Simulation summary

Hf(C7H4O3)(H2O)6²⁺ (aq), square antiprismatic, singlet, ligand bound by 1 carboxyl O and 1 phenolic O; ligand, in any protonation state: salicylate
functional: ωB97M-V/SMD//B3LYP-D4 with no outer waters
intrinsic atomic orbital charge on Hf: 1.79 e
intrinsic atomic orbital charge on the salicylate ligand: -1.10 e
mean intrinsic atomic orbital charge per water ligand: 0.22 e
intrinsic atomic orbital charge on the most positive H: 0.450 e